Computed values

PBEsol gives MnZn3 (P4/mmm) (+0.8% biaxial strain in the (001) plane) a magnetization M of 0.00 μB per atom.